First-principles data

With vdW-DF2, we obtain for SrRu2O6 (P-31m) (remark: doubtful: a missing or small moment may come from starting with too little spin, or none) a calculated gap between the highest occupied and lowest unoccupied levels of 0.000 eV.

With r²SCAN, we obtain for a slab cut parallel to the (110) plane of ScHfZn2 (about 9 Å thick, with Zr for the outermost Hf) a density of states within about 0.2 eV of the Fermi energy of 0.820 states/eV per atom.

Calculations on the (100) Pd6SnTe2 surface (I4mm, #107) (6.0 Å film) with GGA-PBEsol yield a calculated E_gap of 0.00 eV.

With r²SCAN, we obtain for the (10-10) Fe2CoNi3 surface (P-3m1, #164) (8.5 Å film) a magnetic moment per atom of 1.63 μ_B/atom.

With GGA-PBEsol, we obtain for TaNbMo2 (P4/mmm, #123) an atomic volume of 16.3 Å³/atom.

With BLYP, we obtain for Hf3ZrTa2W2Si4 (Pm, #6) (remark: doubtful: it includes the strain energy of another functional's geometry) a mixing energy relative to Hf2TaWSi2 and Zr2TaWSi2 in the Pmn21 structure of 0.140 meV atom⁻¹.

Calculations on a Ba dopant on a La site in LaY2AlC (P2/m, #10) (1 in 6) with r²SCAN+SOC (remark: doubtful: it includes the strain energy of another functional's geometry) yield a substitutional energy of 1.84 eV.

With r²SCAN, we obtain for the (010) surface of RaAg2SiSe4 (I222) (10.9 Å film) an E_vac − E_CBM of 3.55 eV.

Calculations on FeMn3Co2Pt4 (Amm2) with r²SCAN (remark: not the ground state) yield an atomic volume of 14.1 Å³/atom.

Calculations on MgScRuIrZn2 (P1) with PET-OMat-S (machine-learned potential) yield a K0 of 122 GPa.

Calculations on Mg2Pt6B (P4/mmm, #123) with MVS yield a density of states within about 0.4 eV of the Fermi energy of 0.464 states/eV per atom.

With GGA-PBEsol, we obtain for the (101) W5RuIr4 surface (P4/mmm, #123) (10.9 Å film) a WF of 4.63 eV.

With r²SCAN, we obtain for the (100) surface of Zr2Zn3 (P4/mbm) (9.7 Å film) a WF of 3.35 eV.

Calculations on BaSrRu2O6 (Imm2, #44) with PBEsol+DMFT yield a calculated E_gap of 0.00 eV.

Calculations on the (110) Cs3Au2Br surface (P4/mmm, #123) (8.9 Å film) with r²SCAN+D3(BJ) yield an ionization energy of 4.24 eV.

Calculations on an Au dopant on a Mg site in MgC2 (P42/mnm, #136) (6.25% Au) with LAK yield a total spin moment per cell of 1 Bohr magnetons and a highest spin magnetic moment among all atomic sites of 0.460 Bohr magnetons.

Calculations on the (11-20) Mn4AlSnC2 surface (P-6m2, #187) (5.9 Å film) with HSE (remark: not the ground state; doubtful: it includes the strain energy of another functional's geometry) yield a surface energy per unit area of 1.34 J/m^2.

Calculations on the (11-20) surface of Nb2CuCS2 (P3m1) (5.0 Å film) with r²SCAN yield a density of states within about 0.2 eV of the Fermi energy of 0.256 states/eV per atom.

With HISS, we obtain for HfNi8 (I4/mmm, #139) a magnetic moment per atom of 0.47 μ_B/atom.

With r²SCAN, we obtain for a neutral Cr-on-Cu antisite in Cu2Cr3SbSe8 (R-3m) (28-atom cell) a density of states within about 0.4 eV of the Fermi energy of 0.233 states/eV per atom, a spin polarization P close to the Fermi level of 38.85 %, a total spin moment per cell of 20.39 Bohr magnetons and a highest spin magnetic moment among all atomic sites of 3.542 Bohr magnetons.

Calculations on Sr2AgGa (P4/mmm) with GGA-PBEsol yield a lowest optical phonon frequency at Γ (imaginary shown as negative) of 65.82 1/cm.

With GGA-PBEsol, we obtain for Zr substituting for Nb (4-fold site) in Nb3S (C2) (1 in 24) a density of states within about 0.4 eV of the Fermi energy of 0.653 states/eV per atom.

Calculations on a neutral Pd vacancy (site 1 of 4) in HfPd9Sn2 (P4/mmm, #123) (24-atom cell) with MS1 yield a density of states within about 0.4 eV of the Fermi energy of 0.276 states/eV per atom.

With HSE, we obtain for the (110) MgCN2 surface (I-42d, #122) (6.3 Å film) a mean distance to the closest neighbouring atom of 1.405 Å, a slab thickness d between the centres of the outermost atoms of 4.713 Å and a separation of the closest pair of atoms of 1.183 Å.

With SevenNet-0+D3(BJ) (machine-learned potential), we obtain for a neutral S vacancy (next to 6 Sc) in YSc3C2S2 (P3m1, #156) (32-atom cell, from the pure elements) a defect formation enthalpy ΔHf of 4.29 eV.

With HSE, we obtain for the (10-10) Co3AuSn2 surface (P-3m1, #164) (7.5 Å film) a magnetic moment per atom of 1.03 μ_B/atom.

With PBEsol+D3(BJ), we obtain for the (010) Ga6PAs5 surface (Cm, #8) (6.0 Å film) (remark: doubtful: it includes the strain energy of another functional's geometry) a surface energy per unit area of 1.01 J/m^2.

With r²SCAN, we obtain for Ge substituting for Sb in B2PSb (R3m) (1 in 7) a calculated largest gap near EF of 0.390 eV and a calculated gap between the highest occupied and lowest unoccupied levels of 0.000 eV.

With GGA-PBEsol, we obtain for HfV6Ge6 (P6/mmm, #191) a G_VRH of 118.5 GPa, a modulus of elasticity (Hill average) of 288.9 GPa, an elastic constant C11 of 317.9 GPa, an elastic constant C12 of 93.22 GPa, an elastic constant C13 of 89.82 GPa and an elastic constant C33 of 362.4 GPa.

With HSE, we obtain for Cd3ZnSe2Te2 (R3m, #160) a calculated largest gap near EF of 1.099 eV and a calculated gap between the highest occupied and lowest unoccupied levels of 1.099 eV.

Calculations on BaTi2AlO6 (Cm, #8) with HISS (remark: doubtful) yield a calculated largest gap near EF of 2.944 eV.

Calculations on a slab cut parallel to the (100) plane of Co2N (about 8 Å thick, with Cu for the outermost Co) with GGA-PBEsol yield a WF of 4.09 eV.